[rev-vdW-DF2] adsorbed MoOCl₄ on bare Co(0001), non-dissociative adsorption, θ = 1.19 nm⁻² (remark: at best metastable, as a reacted form is lower in r2SCAN+rVV10): shortest bond from adsorbate Mo to surface Co = 2.35 Å